Computed values

Task: estimate the r2SCAN+rVV10 result for ordered Mg$_{0.2}$Cd$_{0.8}$Se in R3m, #160.
Answer: one-dimensional r.m.s. amplitude of vibration of magnesium atoms at 0 K 0.062 Å, one-dimensional r.m.s. amplitude of vibration of cadmium atoms at 0 K 0.048 Å and one-dimensional r.m.s. amplitude of vibration of selenium atoms at 0 K 0.047 Å

Task: estimate the r²SCAN result for anhydrite (CaSO4) in Cmcm (at 600 K).
Answer: lattice contribution to the thermal conductivity parallel to a 2.8 W/(m·K) and c-axis lattice thermal conductivity 3.0 W/(m·K)

Task: estimate the r²SCAN result for an Yb$_{3}$Si$_{5}$/InAs(110) Schottky junction.
Answer: interfacial energy σ -0.14 J m-2

Q: What does r2SCAN+rVV10 give for RhIrTe$_{4}$ in P2/m, #10?
A: The electric field gradient (EFG) V$_{zz}$ at iridium nuclei is 5.38 ×10²¹ V/m², the quadrupole asymmetry parameter for iridium is 0.15, the unsigned quadrupole coupling constant (QCC) of Ir is 106 MHz and the frequency of the uppermost Ir NQR line is 53.3 MHz.

Task: estimate the r2SCAN+rVV10 result for Cl6F2Ir in P21/c.
Answer: absolute value of the spin moment μ$_{S}$ at the Ir site (SOC included) 0.27 Bohr magnetons

Q: What does r²SCAN give for iridium-193 Mössbauer spectra of La$_{2}$Ir$_{2}$In$_{3}$ in C2/m, #12?
A: The Mössbauer quadrupole splitting of iridium is 2.97 mm/s, the electric field gradient (EFG) V$_{zz}$ at iridium nuclei is 19.2 ×10²¹ V/m² and the quadrupole asymmetry parameter for iridium is 0.01.

Q: What does r²SCAN give for CaRhIr in Imma, #74?
A: The electric field gradient (EFG) V$_{zz}$ at iridium nuclei is -10.8 ×10²¹ V/m², the quadrupole asymmetry parameter for iridium is 0.29, the unsigned quadrupole coupling constant (QCC) of Ir is 213 MHz and the frequency of the uppermost Ir NQR line is 108 MHz.

Task: estimate the r2SCAN with spin–orbit coupling result for CB electrons in Li$_{8}$SiO$_{6}$ in P6$_{3}$cm, #185.
Answer: S (300 K, doping 1e+21 cm⁻³) -21 μV K⁻¹

Task: estimate the r²SCAN result for Th$_{3}$Au$_{4}$ in R-3, #148.
Answer: quadrupole asymmetry parameter for thorium 0.10

Q: What does r²SCAN give for gold-197 Mössbauer spectra of La$_{2}$Ag$_{3}$Au in Pmm2, #25?
A: The Mössbauer quadrupole splitting of gold is 3.27 mm/s, the electric field gradient (EFG) V$_{zz}$ at gold nuclei is 30.8 ×10²¹ V/m² and the quadrupole asymmetry parameter for gold is 0.06.

Q: What does r2SCAN+rVV10 give for Cs$_{2}$HgSeBr$_{6}$ in I4/mmm, #139?
A: The unsigned quadrupole coupling constant (QCC) of Hg is 430 MHz and the frequency of the uppermost Hg NQR line is 215 MHz.

Task: estimate the r²SCAN result for Sr$_{2}$BN$_{2}$Br in R-3m, #166 (at 300 K).
Answer: κ$_{lat}$ 6.3 W/(m·K), lattice thermal conductivity κ$_{l}$ in the absence of isotopic disorder 6.4 W/(m·K), polycrystalline lattice thermal conductivity (100 nm grain size) 4.8 W/(m·K), phonon thermal diffusivity 4.2 mm²/s and heat-capacity-weighted anharmonic phonon linewidth as a percentage of frequency 1.2

Task: estimate the r²SCAN result for Y$_{4}$C$_{2}$Bi in Cmcm, #63.
Answer: mean atomic volume 22 Å³/atom

Task: estimate the r2SCAN+rVV10 with HSE06 band edges result for BiTeBr/ZrS$_{2}$ bilayer.
Answer: conduction band offset of BiTeBr with respect to ZrS$_{2}$ -0.671 eV

Q: What does r2SCAN with spin–orbit coupling give for LaNi$_{4}$Pd$_{8}$ in I4/mmm, #139?
A: The magnetocrystalline anisotropy energy per unit volume is 0.26 MJ/m³, the anisotropy energy E$_{ani}$ is 0.081 meV per magnetic atom, the anisotropy field is 2.4 T, the magnetic hardness parameter κ is 2.05 and the BH_max limit is 16 kJ/m³.

Q: What does r²SCAN give for Rb2RhF8 in C2/m?
A: The ΔE to VB top of opposite spin is 0.01 eV.

Q: What does r²SCAN give for ullmannite-type IrSbSe (remark: signs depend on the cell's orientation)?
A: The SHG tensor component d$_{14}$ is -2.23 pm/V.

Q: What does r²SCAN give for Hf2AuAl2 in P4/mbm?
A: The quadrupole asymmetry parameter for hafnium is 0.01, the electric field gradient (EFG) V$_{zz}$ at gold nuclei is -2.86 ×10²¹ V/m² and the quadrupole asymmetry parameter for gold is 0.00.

Task: estimate the r2SCAN+rVV10 shifted to the HSE06 gap result for VC10N2H8F3 in I222.
Answer: V-number 11

Task: estimate the r²SCAN result for sinoite (Si$_{2}$ON$_{2}$) (remark: signs depend on the cell's orientation).
Answer: electrooptic constant r$_{42}$ -0.48 pm/V and electrooptic constant r$_{33}$ 0.22 pm/V

Q: What does r2SCAN with HSE06 band edges give for a $\mathrm{La_{Ba}}$ center in Ba$_{2}$(BO$_{3}$)Br in P-3m1, #164 (site 2d at 1/3 2/3 0.07, in the growth that favours it most) (remark: further charges may be stable)?
A: The formation energy at the VBM for charge state +1 is -2.88 eV.

Q: What does HSE06 with spin–orbit coupling give for valence-band holes in Sr$_{2}$InGaS$_{5}$ in Cmc2$_{1}$, #36?
A: The maximum power factor per unit relaxation time (PF/τ) at 300 K is 9.3 ×10¹⁰ W/(m K² s), the maximum power factor per unit relaxation time (PF/τ) at 600 K is 23 ×10¹⁰ W/(m K² s) and the maximum power factor per unit relaxation time (PF/τ) at 900 K is 32 ×10¹⁰ W/(m K² s).

Q: What does r²SCAN give for Ag4GaAl8 in Pm?
A: The modulus of rigidity is 24.1 GPa and the A^U is 0.93.

Q: What does r²SCAN give for Ba5Si2As in I4/mcm?
A: The ΔE$_{f}$ is -0.7 eV/atom.